Computed values

HSE06 run on bixbyite In2O3 [Ia-3], Os on In's site, charge +2, spin 3/2, on the In site with 6 O at a mean 2.18 Å, about S6 symmetry, nucleus: In with 6 O at 2.11 to 2.24 Å, 3.86 Å from the atom with the most spin, mean of 6 alike finished: ¹¹⁵In nuclear quadrupole coupling constant = -140 MHz, asymmetry parameter η = 0.31, Voronoi atomic spin population ρ = 0.002 electrons, spin-up minus spin-down s occupation in the atom's PAW sphere = 0.001 electrons, PAW-sphere p spin population of the atom = 0.001 electrons, N_d↑ − N_d↓ in the atom's PAW sphere = 0.001 electrons